Computed values

BeCu2Cl4 (space group I-42m), under an applied pressure of 16 GPa by PET-OMat-S (machine-learned potential) => frequency of the lowest Γ-point optical mode (negative values denote imaginary frequencies) 12.30 cm-1
NbZr3C2N2 (space group Cmmm), constrained to the HfZr3C2N2 lattice by HSE => DOS within ~0.2 eV of E_F 0.285 states/eV per atom
Ge3Sn (space group P-3m1) by GGA-PBEsol => heat of formation 0.05 eV per atom
CsRbIn2O2 (space group Cm) by GGA-PBEsol => static k value 11.4
Au3Li (space group P4/mmm) by HSE => frequency of the lowest Γ-point optical mode (negative values denote imaginary frequencies) 47.87 cm-1
base-centered orthorhombic (BCO) NiTi, biaxially strained by -1.5% in the (001) plane by HSEsol => calculated E_gap 0.00 eV; vs lab value: unstrained NiTi (phase not stated): band gap = 0 eV (metallic, no gap)
ZrTiGe (space group I4/mmm) by TPSS => heat of formation -0.80 eV per atom
BaSrSc2Te6 (space group Cm) by optB88-vdW => calculated E_gap 1.03 eV
Pb2ZnSnSe4 (space group R-3m) by PET-OMat-S (machine-learned potential) => frequency of the lowest Γ-point optical mode (negative values denote imaginary frequencies) -33.44 cm-1
BiAlO3 (space group Cm) by MACE-MPA-0 (machine-learned potential) => volume per atom 12.5 A^3/atom
InGaAlP3 (space group Imm2) by r²SCAN (remark: doubtful) => electron effective mass m* 0.37 m0
HOF (space group P212121), under an applied pressure of 2 GPa by rVV10 => volume per atom 8.5 A^3/atom